{"formula": "O13 Pb4 Sb3 Sc1", "sg": "R3m", "xc": "r²SCAN", "mean Bader basin volume (Pb) [Å³]": 21.5, "mean Bader basin volume (Sc) [Å³]": 8.4, "mean Bader basin volume (Sb) [Å³]": 8.9, "mean Bader basin volume (O) [Å³]": 13.5}
{"formula": "Ba2 Ga1 In1 O5", "sg": "Imma", "xc": "r2SCAN + SOC", "valence spin splitting [meV]": 0.00, "valence spin splitting coefficient α [eV Å]": 0.00, "conduction spin splitting [meV]": 0.00, "conduction spin splitting coefficient α [eV Å]": 0.00}
{"formula": "C1 Cr1 Ga1 Mn1", "sg": "P6₃mc", "xc": "r²SCAN", "interband ε2 (0.5 eV)": 34, "interband ε2 (0.75 eV)": 48, "interband ε2 (1 eV)": 41, "interband ε2 (1.25 eV)": 28, "interband ε2 (1.5 eV)": 23, "interband ε2 (2 eV)": 27}
{"formula": "Ca3 Co2 Ga3", "sg": "C2/m", "xc": "r²SCAN", "states at the Fermi level per eV per atom of its element (Ca 3d)": 0.22, "states at the Fermi level per eV per atom of its element (Co 3d)": 0.63, "states at the Fermi level per eV per atom of its element (Ga 4s)": 0.033, "states at the Fermi level per eV per atom of its element (Ga 4p)": 0.42}
{"formula": "CoFeCm₂O₆", "sg": "P2₁/c", "xc": "r2SCAN+U", "electrons per atom (filled shells, Cm 5f)": 7.1, "band centre from the valence band top (filled shells, Cm 5f) [eV]": -1.08, "electrons per atom (filled shells, O 2p)": 5.0, "band centre from the valence band top (filled shells, O 2p) [eV]": -3.08}
{"formula": "Ba1 In4 Pt3", "sg": "R3̄m", "xc": "r²SCAN", "states at the Fermi level [per eV per atom]": 0.44}
{"formula": "Co1 Mn1 Ru1 Zn1", "sg": "F4̄3m", "xc": "r²SCAN", "nearest neighbours (Co–Zn) [Å]": 2.54, "nearest neighbours (Mn–Ru) [Å]": 2.54}
{"formula": "Ac5GaTe8", "sg": "I-4", "xc": "r2SCAN+rVV10", "electrons per atom (filled shells, Ga 4s)": 1.9, "band centre from the valence band top (filled shells, Ga 4s) [eV]": -3.74, "electrons per atom (filled shells, Ga 4p)": 1.1, "electrons per atom (filled shells, Ac 6d)": 1.9, "electrons per atom (filled shells, Ac 5f)": 0.5, "band centre from the valence band top (filled shells, Ac 5f) [eV]": -2.76}